First-principles data

- ordered Sc0.5In0.5N in No. 12, under biaxial strain of +2% in the (001) plane: PBEsol maximum distance from In to its first-shell neighbors 2.374 Å, relative change in the (001) interplanar spacing -1.591 %
- Si8C7Ge in No. 6: PET-OMAD-S (machine-learned potential) arithmetic mean of the Voigt and Reuss shear moduli 140.2 GPa, E_VRH 335.4 GPa
- CoPdNi2Ge4 in No. 6: LDA volume per atom 13.4 A^3/atom
- PdAu in No. 166, under biaxial strain of +1% in the (0001) plane: PBEsol relative change in the (0001) interplanar spacing -1.048 %
- TiMoN2 in No. 164: rev-vdW-DF2 volume per atom 9.8 A^3/atom
- ordered CdS0.5Se0.5 in No. 115, under uniaxial strain of +1% in the [100] direction: Stillinger-Weber (force field) (remark: without LO-TO splitting) highest optical phonon frequency at Γ 367 cm-1
- Th2Sn3Bi3 in R-3m, +3% uniaxial strain along [0001]: r²SCAN axial stress under uniaxial loading (tensile positive) 1.820 GPa
- Sc2PBr in No. 123, 8 GPa: PBE density of states N(E) averaged over approximately EF ± 0.2 eV 1.136 states/eV per atom, mean Fermi speed 2.793 10⁵ m/s